{"compound": "Hf2SnSiO8", "space_group": "I-4m2", "method": "GGA-PBE", "speed of sound (longitudinal, polycrystalline) [km s⁻¹]": 6.225, "transverse wave speed cT in a polycrystalline solid [km s⁻¹]": 2.922, "Debye temperature from elastic constants [K]": 425.7}
{"compound": "GaAl2AsSb2", "space_group": "Imm2", "method": "GGA-PBEsol", "speed of sound (longitudinal, polycrystalline) [km s⁻¹]": 4.711, "transverse wave speed cT in a polycrystalline solid [km s⁻¹]": 2.655, "Debye temperature from elastic constants [K]": 293.6}